Simulation summary

compound; space group; system; functional; mean lateral strain ε_lat [%]
ScCuTe2 (scandium copper telluride); P3m1, trigonal; uniaxially strained by -2% along [11-20]; DFT (PBE); 0.651
Ba2La2MnO6 (barium lanthanum manganese oxide); I4/mmm, tetragonal; uniaxially strained by -1% along [110]; DFT (PBEsol); 0.369
ordered In0.5Ga0.5Sb; P3m1, trigonal; uniaxially strained by +1% along [1-100]; DFT (PBE); -0.229
2H-WSe2; P63/mmc; +1.6% uniaxial strain along [1-100]; PBE+D3(BJ); -0.261